Simulation summary

At the r²SCAN level, a Zn atom (bonded to 4 O; 3.28 Å from the defect) at an O vacancy holding one H (charge +1; as H on metal; the missing O was bonded to 3 In and 1 Zn; nearest metals In at 2.0 Å, Zn at 2.3 Å, In at 2.4 Å, In at 2.5 Å and Zn at 2.8 Å) in amorphous oxide with a metal composition of In:Ga:Zn = 2:1:3 (remark: not checked against measurements; a learned potential made the glass; without the cell's charged background, about 0.2 eV higher per unit of positive charge; with the core hole its sign may differ) shows a ΔE_B(Zn 1s, initial state) with respect to the pristine-film Zn average of 0.11 eV and an initial-state Zn 1s core-level shift (CLS) from the same atom's binding energy in the pristine structure of 0.24 eV.
According to r²SCAN, a Zn atom (bonded to 4 O; 2.62 Å from the defect) at an O vacancy with one H 3.3 Å away (charge -1; as H on metal; the missing O was bonded to 3 In and 1 Zn; the metals nearest to the vacant site are In at 1.8 Å, In at 1.9 Å, In at 2.0 Å, In at 3.4 Å and In at 3.5 Å) in amorphous In-Zn-O with In:Zn = 2:1 (remark: not checked against measurements; a learned potential made the glass; metals trap two of the electrons, and in HSE06 such forms are almost never as stable as charge +1; without the cell's charged background, about 0.2 eV higher per unit of positive charge; with the core hole its sign may differ) has a ΔE_B(Zn 1s, initial state) with respect to the pristine-film Zn average of -0.07 eV and an initial-state Zn 1s core-level shift (CLS) from the same atom's binding energy in the pristine structure of 0.14 eV.